How well do first-principles methods describe Y7FeI12 (R-3)?

Lattice constant a. Calculations give 15.58 Å with r²SCAN. Measurements give 15.351 Å (single crystal, X-ray diffraction).

Lattice constant c. Calculations give 10.8 Å with r²SCAN. Experiment gives 10.661 Å (single crystal, X-ray diffraction).